Calculated properties

compound, space group, method, result
MgTi5Pd6, Immm, r²SCAN, calculated Eg 0.00 eV
Fe4ZnC, C2/c, r²SCAN, first-neighbor distance r(Fe–C) 1.91 Å; first-neighbor distance r(Fe–Zn) 2.56 Å
Pd5Zn3, Cmmm, r²SCAN, number of electrons in occupied 4d states per Pd atom 9.5; band center ε_4d − EF of occupied Pd states -2.74 eV; number of electrons in occupied 3d states per Zn atom 10; band center ε_3d − EF of occupied Zn states -7.12 eV
ScIn2Se4, R-3m, r2SCAN+rVV10, real part of the dielectric constant at a wavelength of 633 nm 4.4; absorptive part ε2 of the complex permittivity for 633 nm light 2.4
Cu2SnCl6, R-3, r2SCAN+rVV10, volume per atom 22.4 Å³ per atom
Sc4ZrRu5, P4/mmm, r²SCAN, volume per atom 16.5 Å³ per atom
Zr4FePt, I422, r²SCAN, formation energy -0.41 eV/atom
CsPdTc2O8, C2/m, HSE, calculated Eg 1.22 eV
AgCdGaF6, P-31c, r²SCAN, in-plane (ab) electron effective mass 0.48 m₀; me* along c 0.54 m₀
Pb5Zr2Ti3O15, Pmm2, r²SCAN, "hole effective mass along the b axis 0.45 m₀; a-axis hole mass mh,a 0.57 m₀; c-axis hole mass mh,c 1.1 m₀"
C11H9F2N3O, P-1, r2SCAN + SOC, r2SCAN band gap with spin-orbit coupling 3.53 eV
C11H8N4O7, P-1, r2SCAN+rVV10, "a-axis hole mass mh,a 2.0 m₀"
Cs3AuPo, P6_3/m, r2SCAN+rVV10, electronic density of states at the Fermi level N(EF) 0.21 per eV per atom
Mg5In4, I4/mmm, r²SCAN, volume per atom 23.1 Å³ per atom
C5H5Ag2Cl2NS, P2_1/c, r2SCAN+rVV10 shifted to the HSE06 gap, long-wavelength refractive index 2.08; optical dielectric constant 4.34; refractive index at 589 nm 2.24; Δn (long-wavelength limit) 0.358; birefringence Δn at 589 nm 0.577; Abbe number Vd 4.9
Ca5Cr3O12Cl, P63, r2SCAN+U, number of electrons in occupied 3d states per Cr atom 3.9; occupied Cr 3d band center relative to the valence band maximum -5.01 eV; number of electrons in occupied 3p states per Cl atom 5.8; occupied Cl 3p band center relative to the valence band maximum -3.33 eV; number of electrons in occupied 2p states per O atom 5.0; occupied O 2p band center relative to the valence band maximum -3.99 eV
Zr2TaMn, P4mm, r²SCAN, calculated band gap with SOC 0.00 eV
SrZnAs2, Pnma, r²SCAN, color coordinate L* 67; colour parameter a* 0.00; b* -5; chroma (C*ab) 5
CaRh3Si2, Imma, r²SCAN, "ε″ (interband, 3 eV) 8.8; ε″ (interband, 5 eV) 7.6"
Y3Pt2Sn4, C2/m, r²SCAN, plasma frequency ωp 2.72 eV; RMS Fermi velocity 4.06 ×10⁵ m/s; ρ0λ product 29.6 ×10⁻¹⁶ Ω m²; minimum plasma energy ħω_p 2.34 eV; highest plasma frequency ωp in any direction 3.20 eV; ρ0λ along the best axis 21.6 ×10⁻¹⁶ Ω m²
Ni2Fe3Sb(PO4)6, R3, r2SCAN+U, first-neighbor distance r(P–O) 1.50 Å; first-neighbor distance r(Fe–O) 1.92 Å; first-neighbor distance r(Sb–O) 1.93 Å; first-neighbor distance r(Ni–O) 2.07 Å
InTaSe4, C2/m, r2SCAN+rVV10, formation energy -0.69 eV/atom
Sr2Pt7, R-3m, r²SCAN, number of electrons in occupied 5d states per Pt atom 9.1; band center ε_5d − EF of occupied Pt states -3.12 eV
TlCrBrCl2, P4/mmm, HSE, largest magnitude of the magnetisation integrated over one Cr-centred atomic sphere 3.49 Bohr magnetons